compound, symmetry, case, functional, remark, lattice thermal conductivity within one 100 nm grain (a) [W/(m K)], lattice thermal conductivity within one 100 nm grain (b) [W/(m K)], lattice thermal conductivity within one 100 nm grain (c) [W/(m K)]
rhombohedral bismuth iodide, R-3, at 300 K, r2SCAN+rVV10, -, 0.51, 0.51, 0.26
NiGaO3, P-1, at 600 K, r2SCAN+U, -, 5.0, 4.8, 5.1
BaAu2SiSe4, I222, at 600 K, r2SCAN+rVV10, -, 0.73, 0.26, 0.49
NiCr3S6, R-3, at 600 K, r2SCAN, "metallic, and in good metals electrons carry most of the heat; the lattice part leaves out scattering by electrons, so may be too high", 2.5, 2.5, 1.2